Calculated properties

Crystal & System & Method & Remark & Thermochemical threshold energy at 0 K [eV] \\
\hline
dipolar dissociation (DD) channel e⁻ + WCl₄Br → Cl⁻ + [WCl₃Br]⁺ + e⁻ (gas phase) & - & B2GP-PLYP-D3(BJ)//ωB97X-D3(BJ) & not checked against measurements & 7.24 \\
electron-impact ion-pair formation from gas-phase Ir(CO)₄ producing Ir(CO)₃⁻ and CO⁺ & - & ωB97M-V//ωB97X-D3(BJ) & not checked against measurements & 13.10 \\
gas-phase PH₃⁺ formation via e⁻ + GeF₄(PH₃) → GeF₄ + PH₃⁺ + 2e⁻ & - & PBE0-D3(BJ)//ωB97X-D3(BJ) & not checked against measurements & 9.87 \\
gas-phase dissociative electron attachment e⁻ + CuCp(NH3) → Cu(NH3) + Cp⁻ & - & PBE0-D3(BJ)//ωB97X-D3(BJ) & not checked against measurements & 1.36 \\
the gas-phase dissociative electron attachment e⁻ + ZrCl4(SMe2) → ZrCl4⁻ + Me2S & - & PBE0-D3(BJ)//ωB97X-D3(BJ) & not checked against measurements & -0.78 \\
gas-phase DEA reaction BH₃(NH₃) + e⁻ → BH₂(NH₃) + H⁻ & - & r2SCAN-D4//ωB97X-D3(BJ) & not checked against measurements & 3.43 \\
gas-phase dissociative electron attachment e⁻ + Si(NMe2)(OH) → Si(NMe2)⁻ + OH & - & CCSD(T)//ωB97X-D3(BJ) & not checked against measurements; a ground state's spin is unsure & 5.00 \\
gas-phase dissociative ionization e⁻ + PMe2(NCO) → PMe(NCO) + CH3⁺ + 2 e⁻ & - & ωB97M-V//ωB97X-D3(BJ) & not checked against measurements & 12.81 \\
IrCl₂(OH)⁻ + Cl dissociation channel of electron attachment to an isolated IrCl₃(OH) molecule & - & PBE0-D3(BJ)//ωB97X-D3(BJ) & not checked against measurements & -0.32 \\
gas-phase electron-impact dissociative ionization e + TiOF₂ → TiF₂⁺ + O + 2e & - & CCSD(T)//ωB97X-D3(BJ) & not checked against measurements; some of this molecule's thresholds have a large triples correction & 14.88 \\
gas-phase dissociative ionization e⁻ + RhCp(CO) → RhCp + CO⁺ + 2 e⁻ & - & PBE0-D3(BJ)//ωB97X-D3(BJ) & not checked against measurements; a ground state's spin is unsure & 16.00 \\
gas-phase dissociative ionization e⁻ + BMe2(NHMe) → BMe(NHMe)⁺ + CH3 + 2 e⁻ & - & B2GP-PLYP-D3(BJ)//ωB97X-D3(BJ) & not checked against measurements & 10.12 \\
gas-phase dissociative ionization e⁻ + Sb(NMe2)3 → Sb(NMe2)2⁺ + NMe2 + 2 e⁻ & - & B2GP-PLYP-D3(BJ)//ωB97X-D3(BJ) & not checked against measurements & 8.24 \\
dissociative (e,2e) reaction of gas-phase BF₂Br leading to neutral BFBr and the F⁺ ion & - & CCSD(T)//ωB97X-D3(BJ) & not checked against measurements & 24.50 \\
the gas-phase ion-pair formation e⁻ + Mo(PF3) → Mo⁺ + PF3⁻ + e⁻ & - & B2GP-PLYP-D3(BJ)//ωB97X-D3(BJ) & not checked against measurements; a ground state's spin is unsure & 7.58 \\
gas-phase DEA reaction BHFCl + e⁻ → BHF + Cl⁻ & - & r2SCAN-D4//ωB97X-D3(BJ) & not checked against measurements & 1.65 \\
gas-phase dissociative electron attachment e⁻ + tBuBr → CH3CBr(CH2)CH3 + H⁻ & parent molecule: tert-butyl bromide & r2SCAN-D4//ωB97X-D3(BJ) & not checked against measurements & 3.29 \\
dipolar dissociation (DD) channel e⁻ + V(O)H → O⁻ + [VH]⁺ + e⁻ (gas phase) & - & r2SCAN-D4//ωB97X-D3(BJ) & not checked against measurements & 12.22 \\
dissociative (e,2e) reaction of gas-phase BCl₃ leading to neutral BCl₂ and the Cl⁺ ion & - & B2GP-PLYP-D3(BJ)//ωB97X-D3(BJ) & not checked against measurements & 17.89 \\
dissociative (e,2e) reaction of gas-phase CrO₂Br leading to neutral CrOBr and the O⁺ ion & - & CCSD(T)//ωB97X-D3(BJ) & not checked against measurements; some of this molecule's thresholds have a large triples correction; spin-contaminated & 18.29 \\
gas-phase dissociative electron attachment e⁻ + SiH3(CH2Ph) → SiH2(CH2Ph)⁻ + H & - & r2SCAN-D4//ωB97X-D3(BJ) & not checked against measurements & 2.32 \\
the gas-phase ion-pair formation e⁻ + GeCl3(StBu) → GeCl2(StBu)⁺ + Cl⁻ + e⁻ & - & B2GP-PLYP-D3(BJ)//ωB97X-D3(BJ) & not checked against measurements & 7.54 \\
gas-phase dissociative electron attachment e⁻ + Si(vinyl)Cl2 → SiCl2 + C2H3⁻ & - & PBE0-D3(BJ)//ωB97X-D3(BJ) & not checked against measurements & 1.98 \\
gas-phase electron-impact dissociative ionization e + RhClBr → RhCl⁺ + Br + 2e & - & ωB97M-V//ωB97X-D3(BJ) & not checked against measurements & 11.47 \\
gas-phase dissociative electron attachment e⁻ + GeMe2(SiH3) → GeMe(SiH3)⁻ + CH3 & - & B2GP-PLYP-D3(BJ)//ωB97X-D3(BJ) & not checked against measurements & 0.99 \\
gas-phase ion-pair formation e⁻ + GeCl(NMe2)2 → GeCl(NMe2)⁺ + NMe2⁻ + e⁻ & - & PBE0-D3(BJ)//ωB97X-D3(BJ) & not checked against measurements & 8.77 \\
the gas-phase dissociative ionization e⁻ + GaH(OtBu) → GaH + OtBu⁺ (rearranged) + 2 e⁻ & - & ωB97M-V//ωB97X-D3(BJ) & not checked against measurements & 8.15 \\
gas-phase dissociative electron attachment e⁻ + SiMe2Cl → SiMe2⁻ + Cl & - & ωB97M-V//ωB97X-D3(BJ) & not checked against measurements & 3.37 \\
gas-phase DEA reaction CFBrI + e⁻ → CBrI + F⁻ & - & ωB97M-V//ωB97X-D3(BJ) & not checked against measurements & 0.99 \\
the gas-phase dissociative ionization e⁻ + Hf(MeCp)(NMe2)3 → Hf(NMe2)3⁺ + MeCp + 2 e⁻ & - & PBE0-D3(BJ)//ωB97X-D3(BJ) & not checked against measurements & 9.40 \\
gas-phase ion-pair formation e⁻ + SiMe2(OEt)2 → SiMe(OEt)2⁺ + CH3⁻ + e⁻ & - & B2GP-PLYP-D3(BJ)//ωB97X-D3(BJ) & not checked against measurements & 9.70 \\
the gas-phase dissociative electron attachment e⁻ + SbHMe → SbMe⁻ + H & - & r2SCAN-D4//ωB97X-D3(BJ) & not checked against measurements & 1.64 \\